Computed values

With HSE06 hybrid DFT, we obtain for MoWMg2N4 (Pm) a calculated energy band gap of 0.00 eV.

Calculations on the (11-21) surface of ZrGa2 (P63/mmc) with r2SCAN meta-GGA yield a specific surface energy of 1.42 J/m^2.